Computed values

At the r2SCAN+rVV10 level, the (11$\bar{2}$0) surface plane of S (space group R$\bar{3}$, #148) shows a surface energy σ of 0.2 J/m².
At the DFT (PBEsol) level, Tm-123 (thulium barium copper oxide) shows a shear modulus G of 63 GPa and an E-modulus of 164 GPa.